Computed values

Task: estimate the r²SCAN+D3(BJ)-ATM result for the (001) surface of InNSc2 (Cmcm) (9.0 Å film).
Answer: E_surf 1.2 J m-2

Q: What does DFT-LDA give for the (110) surface of Hf2RhRu (Fm-3m) (9.1 Å film) (remark: doubtful: it includes the strain energy of another functional's geometry)?
A: The E_surf is 2.1 J m-2.

Q: What does MEAM (force field) give for the (100) surface of D022 Pt3V (7.7 Å film)?
A: The E_surf is 2.6 J m-2.

Q: What does HSE06 hybrid DFT give for the (001) surface of orthorhombic BaCu2Se2 (5.3 Å film) (remark: doubtful: it includes the strain energy of another functional's geometry)?
A: The E_surf is 0.6 J m-2.

Q: What does r2SCAN meta-GGA give for the (11-20) surface of Hf2ZrC2N (P-3m1) (8.1 Å film)?
A: The E_surf is 3.5 J m-2.

Task: estimate the SevenNet-0 (machine-learned potential) result for the (110) surface of Pt2ScSi (Cmcm) (6.9 Å film).
Answer: E_surf 1.3 J m-2

Q: What does DFT (PBEsol) give for the (0001) surface of Au2Mg4Pd (R-3m) (14.6 Å film)?
A: The E_surf is 0.9 J m-2.

Task: estimate the HISS+SOC result for the (001) surface of LiLuS2 (I4_1/amd) (8.1 Å film) (remark: doubtful: it includes the strain energy of another functional's geometry).
Answer: E_surf 0.6 J m-2

Q: What does PET-OMat-S (machine-learned potential) give for the (101) surface of AlFe2Ti3 (P4/mmm) (11.1 Å film)?
A: The E_surf is 2.2 J m-2.

Task: estimate the PET-OMat-S (machine-learned potential) result for the (100) surface of Rh2YZn4 (P4_2/mnm) (7.4 Å film).
Answer: E_surf 1.3 J m-2

Task: estimate the HSE06 hybrid DFT result for the (0001) surface of elemental manganese (P6_3/mmc) (9.9 Å film) (remark: doubtful: it includes the strain energy of another functional's geometry).
Answer: E_surf 3.0 J m-2

Task: estimate the MACE-MPA-0 (machine-learned potential) result for the (010) surface of Cd4HgSeTe4 (Cm) (6.8 Å film).
Answer: E_surf 0.2 J m-2

Q: What does PET-OMAD-S (machine-learned potential) give for the (010) surface of Al6Cu2RuW (Amm2) (8.5 Å film)?
A: The E_surf is 1.5 J m-2.

Q: What does rev-vdW-DF2 give for the (10-10) surface of La3RhAl3Sn2 (P-62m) (12.9 Å film) (remark: doubtful: it includes the strain energy of another functional's geometry)?
A: The E_surf is 1.0 J m-2.

Q: What does MACE-MPA-0 (machine-learned potential) give for the (110) surface of MoO4Zr (I4_1/amd) (8.8 Å film)?
A: The E_surf is 1.1 J m-2.

Q: What does PET-OMat-S (machine-learned potential) give for the (10-10) surface of Ga2Pt2ScSr (P-3m1) (11.4 Å film)?
A: The E_surf is 1.2 J m-2.

Task: estimate the DFT (PBEsol) result for the (10-10) surface of Ga3NiSi2Y3 (P-62m) (17.6 Å film).
Answer: E_surf 1.2 J m-2

Q: What does r²SCAN+D3(BJ)-ATM give for the (11-20) surface of K2Na2HgAs2 (R-3m) (13.3 Å film)?
A: The E_surf is 0.4 J m-2.

Task: estimate the r²SCAN+D4+SOC result for the (101) surface of CuGa2Te4 (I-42m) (5.2 Å film) (remark: doubtful: it includes the strain energy of another functional's geometry).
Answer: E_surf 0.5 J m-2

Task: estimate the optB88-vdW result for the (110) surface of C5NbTa2V2 (I4/mmm) (6.5 Å film) (remark: doubtful: it includes the strain energy of another functional's geometry).
Answer: E_surf 1.6 J m-2

Task: estimate the vdW-DF3-opt1 result for the (010) surface of AsBa2HgSb (P2_1/m) (14.1 Å film) (remark: doubtful: it includes the strain energy of another functional's geometry).
Answer: E_surf 0.7 J m-2

Q: What does DFT (PBEsol) give for the (001) surface of FeZn2 (Cmcm) (10.5 Å film)?
A: The E_surf is 1.5 J m-2.

Q: What does EAM (force field) give for the (101) surface of AlCoTa4 (P4/mcc) (7.8 Å film)?
A: The E_surf is 1.9 J m-2.

Task: estimate the MACE-MPA-0 (machine-learned potential) result for the (110) surface of CrN2Nb2Ru (P4mm) (4.3 Å film).
Answer: E_surf 1.8 J m-2

Q: What does r2SCAN meta-GGA give for the (110) surface of Ga2LaSc (Fm-3m) (12.5 Å film)?
A: The E_surf is 1.0 J m-2.

Q: What does HSE06 hybrid DFT give for the (11-20) surface of Cl6Li2RbY (R-3) (6.5 Å film)?
A: The E_surf is 0.2 J m-2.

Q: What does HSEsol give for the (10-10) surface of Ga3Rh2Ru (P-3m1) (11.0 Å film) (remark: doubtful: it includes the strain energy of another functional's geometry)?
A: The E_surf is 2.4 J m-2.

Q: What does HSE06 hybrid DFT give for the (100) surface of Cu2Y3 (Cmmm) (4.4 Å film) (remark: doubtful: it includes the strain energy of another functional's geometry)?
A: The E_surf is 1.1 J m-2.

Q: What does TM give for the (110) surface of Al4PdSi (I4_1/amd) (10.5 Å film) (remark: doubtful: it includes the strain energy of another functional's geometry)?
A: The E_surf is 1.3 J m-2.

Task: estimate the r²SCAN+SOC result for the (10-10) surface of MgScGa (P63/mmc) (4.1 Å film).
Answer: E_surf 1.6 J m-2

Q: What does DFT (PBEsol) give for the (100) surface of RuPtNi2 (I-4m2) (5.4 Å film)?
A: The E_surf is 2.8 J m-2.

Q: What does PET-OMat-S (machine-learned potential) give for the (100) surface of Ge2La2Sc (P4/mbm) (11.2 Å film)?
A: The E_surf is 1.1 J m-2.